First-principles data

NiICl (C2/m) | r²SCAN+U+rVV10 | in-plane electron effective mass: 2.4 m_e | conduction-band density-of-states effective mass: 9.0 m_e | effective density of states in the conduction band at 300 K: 6.8e+20 cm⁻³ | energy of the next same-spin conduction band above the lowest conduction band: 0.00 eV | effective hole mass: 0.79 m_e | mh* (∥ layers): 0.52 m_e
alpha-ZrI2 (P21/m) | r²SCAN+rVV10 | in-plane electron effective mass: 0.72 m_e | conduction-band density-of-states effective mass: 3.1 m_e | effective density of states in the conduction band at 300 K: 1.4e+20 cm⁻³ | ΔE to next CB: 0.04 eV | effective hole mass: 0.89 m_e | mh* (∥ layers): 0.90 m_e
AgSeO3 (No. 12) | r²SCAN+rVV10 | in-plane electron effective mass: 1.4 m_e | conduction-band density-of-states effective mass: 2.4 m_e | effective density of states in the conduction band at 300 K: 9.2e+19 cm⁻³ | energy of the next same-spin conduction band above the lowest conduction band: 0.16 eV | effective hole mass: 3.4 m_e | mh* (∥ layers): 6.9 m_e
lithium manganese indium chloride (LiMnInCl4) (No. 11) | r²SCAN+U+rVV10 | in-plane electron effective mass: 1.6 m_e | conduction-band density-of-states effective mass: 2.7 m_e | effective density of states in the conduction band at 300 K: 1.1e+20 cm⁻³ | energy of the next same-spin conduction band above the lowest conduction band: 0.05 eV | effective hole mass: 2.7 m_e | mh* (∥ layers): 4.2 m_e
AuAsO4 (No. 9) | r²SCAN+rVV10 | in-plane electron effective mass: 1.4 m_e | conduction-band density-of-states effective mass: 6.6 m_e | effective density of states in the conduction band at 300 K: 4.3e+20 cm⁻³ | ΔE to next CB: 0.03 eV | effective hole mass: 4.1 m_e | mh* (∥ layers): 3.3 m_e
potassium plutonium tin sulfide (KPuSnS3) (No. 11) | r²SCAN+rVV10 | in-plane electron effective mass: 6.9 m_e | conduction-band density-of-states effective mass: 8.0 m_e | effective density of states in the conduction band at 300 K: 5.7e+20 cm⁻³ | energy of the next same-spin conduction band above the lowest conduction band: 0.00 eV | energy of the opposite-spin conduction band minimum above the CBM: 0.15 eV | effective hole mass: 1.9 m_e
manganese iron iodide (Mn2FeI6) (No. 12) | r²SCAN+U+rVV10 | in-plane electron effective mass: 11 m_e | conduction-band density-of-states effective mass: 7.5 m_e | effective density of states in the conduction band at 300 K: 5.2e+20 cm⁻³ | energy of the next same-spin conduction band above the lowest conduction band: 0.11 eV | effective hole mass: 1.9 m_e | mh* (∥ layers): 1.5 m_e
iron platinum bromide (FePtBr6) (No. 15) | r²SCAN+U+rVV10 | in-plane electron effective mass: 3.4 m_e | conduction-band density-of-states effective mass: 5.6 m_e | effective density of states in the conduction band at 300 K: 3.3e+20 cm⁻³ | energy of the next same-spin conduction band above the lowest conduction band: 0.00 eV | effective hole mass: 9.4 m_e | mh* (∥ layers): 7.0 m_e
Hg3PaSe2Br6 (No. 12) | r²SCAN+rVV10 | in-plane electron effective mass: 25 m_e | conduction-band density-of-states effective mass: 14 m_e | effective density of states in the conduction band at 300 K: 1.3e+21 cm⁻³ | energy of the next same-spin conduction band above the lowest conduction band: 0.00 eV | effective hole mass: 5.1 m_e | mh* (∥ layers): 3.8 m_e
Tl2(OH)Cl (No. 11) | r²SCAN+rVV10 | in-plane electron effective mass: 0.31 m_e | conduction-band density-of-states effective mass: 0.61 m_e | effective density of states in the conduction band at 300 K: 1.2e+19 cm⁻³ | ΔE to next CB: 0.00 eV | effective hole mass: 1.9 m_e | mh* (∥ layers): 2.2 m_e
C7H11MnN2O4P (P21) | r²SCAN+rVV10 | in-plane electron effective mass: 9.7 m_e | conduction-band density-of-states effective mass: 10 m_e | effective density of states in the conduction band at 300 K: 8e+20 cm⁻³ | energy of the next same-spin conduction band above the lowest conduction band: 0.03 eV | valence-band density-of-states effective mass: 26 m_e | effective density of states at the valence band edge at 300 K: 3.2e+21 cm⁻³
In2Te3 (Cm) | r²SCAN+rVV10 | in-plane electron effective mass: 0.31 m_e | conduction-band density-of-states effective mass: 0.27 m_e | effective density of states in the conduction band at 300 K: 3.4e+18 cm⁻³ | ΔE to next CB: 0.84 eV | effective hole mass: 0.48 m_e | mh* (∥ layers): 0.96 m_e [experimental value: In2Te3 (α, F-43m): hole mass = 1.23 m_e (334 K, Hall effect)]
NpO2Br (P21/m) | r²SCAN+rVV10 | in-plane electron effective mass: 2.7 m_e | conduction-band density-of-states effective mass: 5.1 m_e | effective density of states in the conduction band at 300 K: 2.9e+20 cm⁻³ | energy of the next same-spin conduction band above the lowest conduction band: 0.03 eV | effective hole mass: 12 m_e | mh* (∥ layers): 14 m_e
Ag2CO2Br2 (No. 12) | r²SCAN+rVV10 | in-plane electron effective mass: 0.44 m_e | conduction-band density-of-states effective mass: 0.49 m_e | effective density of states in the conduction band at 300 K: 8.7e+18 cm⁻³ | ΔE to next CB: 1.80 eV | effective hole mass: 2.7 m_e | mh* (∥ layers): 1.9 m_e
indium selenide (InSe2) (No. 12) | r²SCAN+rVV10 | in-plane electron effective mass: 0.20 m_e | conduction-band density-of-states effective mass: 0.21 m_e | effective density of states in the conduction band at 300 K: 2.4e+18 cm⁻³ | ΔE to next CB: 1.58 eV | effective hole mass: 0.54 m_e | mh* (∥ layers): 0.43 m_e
CuMn5Br12 (C2/m) | r²SCAN+U+rVV10 | in-plane electron effective mass: 30 m_e | conduction-band density-of-states effective mass: 11 m_e | effective density of states in the conduction band at 300 K: 8.5e+20 cm⁻³ | energy of the next same-spin conduction band above the lowest conduction band: 3.09 eV | effective hole mass: 5.9 m_e | mh* (∥ layers): 4.6 m_e
TlSeO2F (P21/m) | r²SCAN+rVV10 | in-plane electron effective mass: 0.74 m_e | conduction-band density-of-states effective mass: 2.4 m_e | effective density of states in the conduction band at 300 K: 9.5e+19 cm⁻³ | ΔE to next CB: 0.00 eV | effective hole mass: 1.8 m_e | mh* (∥ layers): 2.1 m_e
NiNCl2 (No. 12) | r²SCAN+U+rVV10 | in-plane electron effective mass: 3.1 m_e | conduction-band density-of-states effective mass: 14 m_e | effective density of states in the conduction band at 300 K: 1.3e+21 cm⁻³ | energy of the next same-spin conduction band above the lowest conduction band: 0.00 eV | energy of the opposite-spin conduction band minimum above the CBM: 2.16 eV | effective hole mass: 2.4 m_e
GeNTe (No. 12) | r²SCAN+rVV10 | in-plane electron effective mass: 0.082 m_e | conduction-band density-of-states effective mass: 1.4 m_e | effective density of states in the conduction band at 300 K: 4e+19 cm⁻³ | ΔE to next CB: 0.00 eV | effective hole mass: 0.068 m_e | mh* (∥ layers): 0.045 m_e
USb2S6 (No. 12) | r²SCAN+rVV10 | in-plane electron effective mass: 2.3 m_e | conduction-band density-of-states effective mass: 6.0 m_e | effective density of states in the conduction band at 300 K: 3.7e+20 cm⁻³ | ΔE to next CB: 0.00 eV | effective hole mass: 5.4 m_e | mh* (∥ layers): 3.9 m_e
NpS2Br2 (No. 12) | r²SCAN+rVV10 | in-plane electron effective mass: 19 m_e | conduction-band density-of-states effective mass: 9.9 m_e | effective density of states in the conduction band at 300 K: 7.9e+20 cm⁻³ | energy of the next same-spin conduction band above the lowest conduction band: 0.00 eV | effective hole mass: 9.9 m_e | mh* (∥ layers): 16 m_e
Co2(SeO3)Cl2 (No. 11) | r²SCAN+U+rVV10 | in-plane electron effective mass: 15 m_e | conduction-band density-of-states effective mass: 17 m_e | effective density of states in the conduction band at 300 K: 1.8e+21 cm⁻³ | energy of the next same-spin conduction band above the lowest conduction band: 0.00 eV | effective hole mass: 14 m_e | mh* (∥ layers): 14 m_e
AgS2Cl (No. 12) | r²SCAN+rVV10 | in-plane electron effective mass: 0.34 m_e | conduction-band density-of-states effective mass: 0.79 m_e | effective density of states in the conduction band at 300 K: 1.8e+19 cm⁻³ | ΔE to next CB: 0.72 eV | effective hole mass: 0.40 m_e | mh* (∥ layers): 0.55 m_e
calcium chromium fluoride (CaCr2F12) (No. 2) | r²SCAN+U+rVV10 | in-plane electron effective mass: 13 m_e | conduction-band density-of-states effective mass: 5.8 m_e | effective density of states in the conduction band at 300 K: 3.5e+20 cm⁻³ | energy of the next same-spin conduction band above the lowest conduction band: 0.01 eV | energy of the opposite-spin conduction band minimum above the CBM: 0.87 eV | effective hole mass: 24 m_e
lutetium indium bromide (LuInBr6) (No. 5) | r²SCAN+rVV10 | in-plane electron effective mass: 0.82 m_e | conduction-band density-of-states effective mass: 0.85 m_e | effective density of states in the conduction band at 300 K: 2e+19 cm⁻³ | ΔE to next CB: 2.14 eV | effective hole mass: 2.0 m_e | mh* (∥ layers): 3.3 m_e
boehmite (AlO(OH)) (No. 36) | r²SCAN+rVV10 | in-plane electron effective mass: 0.46 m_e | conduction-band density-of-states effective mass: 0.45 m_e | effective density of states in the conduction band at 300 K: 7.6e+18 cm⁻³ | ΔE to next CB: 3.51 eV | effective hole mass: 1.2 m_e | mh* (∥ layers): 0.83 m_e
In2Sn2S5 (C2/m) | r²SCAN+rVV10 | in-plane electron effective mass: 0.30 m_e | conduction-band density-of-states effective mass: 0.57 m_e | effective density of states in the conduction band at 300 K: 1.1e+19 cm⁻³ | ΔE to next CB: 0.46 eV | effective hole mass: 0.27 m_e | mh* (∥ layers): 0.35 m_e
PtO2(O2) (C2/m) | r²SCAN+rVV10 | in-plane electron effective mass: 2.3 m_e | conduction-band density-of-states effective mass: 8.0 m_e | effective density of states in the conduction band at 300 K: 5.6e+20 cm⁻³ | energy of the next same-spin conduction band above the lowest conduction band: 0.02 eV | effective hole mass: 4.3 m_e | mh* (∥ layers): 2.9 m_e
gallium aluminum telluride (Ga2AlTe3) (No. 12) | r²SCAN+rVV10 | in-plane electron effective mass: 0.27 m_e | conduction-band density-of-states effective mass: 0.52 m_e | effective density of states in the conduction band at 300 K: 9.4e+18 cm⁻³ | ΔE to next CB: 0.08 eV | effective hole mass: 0.86 m_e | mh* (∥ layers): 1.1 m_e
NaSbF4 (No. 14) | r²SCAN+rVV10 | in-plane electron effective mass: 0.99 m_e | conduction-band density-of-states effective mass: 2.2 m_e | effective density of states in the conduction band at 300 K: 8.2e+19 cm⁻³ | ΔE to next CB: 0.31 eV | effective hole mass: 2.9 m_e | mh* (∥ layers): 3.5 m_e
HgAuSe (C2/m) | r²SCAN+rVV10 | in-plane electron effective mass: 0.17 m_e | conduction-band density-of-states effective mass: 0.26 m_e | effective density of states in the conduction band at 300 K: 3.4e+18 cm⁻³ | ΔE to next CB: 0.61 eV | effective hole mass: 0.34 m_e | mh* (∥ layers): 0.28 m_e
Pd2OF2 (No. 1) | r2SCAN | in-plane electron effective mass: 1.9 m_e | conduction-band density-of-states effective mass: 3.7 m_e | effective density of states in the conduction band at 300 K: 1.8e+20 cm⁻³ | ΔE to next CB: 0.78 eV | effective hole mass: 3.8 m_e | mh* (∥ layers): 4.4 m_e